CaO6SiTe(10-13) [P6322]
functional: r²SCAN
remark: may be polar
specific surface energy: 1.31 J/m2